At the r2SCAN+rVV10 level, C2/m β-Ga2O3 as a free-standing (001) film of 6 cation layers (2 O sites per face occupied by NH, per 37 Å² cell, 2×1 supercell, hkl referred to 12.2 × 3.0 × 5.8 Å) (remark: not checked against measurements) shows a mean cation–N bond length for 4-coordinate N at the surface of 1.97 Å, an average Bader charge of 4-fold coordinated surface N of -1.57 e, an average M–NH2 bond length for surface NH2 coordinated to 2 cations of 2.01 Å and an average q_Bader of surface NH2 bound to 2 cations of -0.45 e.